Computed values

formula	symmetry	method	remark	magnetic moment [μB/atom]
CuGe12Si16Sb3	P1	r2SCAN	-	0.00
Ga2Ti7O6	C2/m	r2SCAN	-	0.00
CaZnSn	P63mc	r2SCAN	-	0.00
Ba4SrAu2O8	I4/mmm	r2SCAN	-	0.00
YTa3N6	P21/m	PBEsol	-	0.00
Ca2NiGe2	C2/m	r2SCAN	-	0.00
MgSeO4	Cmcm	r²SCAN+U+rVV10	-	0.00
Zr2(CN2)N2	P-3m1	r²SCAN+rVV10	-	0.00
Sc6ZnTe2	Pnma	r²SCAN+rVV10	the magnetic order is undecided	0.03
CsPd5As3	Cmcm	r2SCAN	-	0.00
AsPO4	Pnma	r²SCAN+rVV10	-	0.00
ordered LaBr0.25Cl0.75	I4/mmm	r²SCAN+rVV10	-	0.00
BaZn(CO3)2	R3	r2SCAN	-	0.00
Rh5GeSi2	P2/m	r2SCAN	-	0.00
NdVO4	I41/amd	HSE06	4f moments left out	0.00
Nd2MnRhO6	P21/c	r2SCAN	4f moments left out	0.00